DFT results

According to r²SCAN, Mn2PtTe (Cmme, no. 67) has a minimum matching area on Fe(001) within 2% lattice mismatch of 115 Å² and a strain ε at the optimal simple lattice match with Fe(001) of 8.7 %.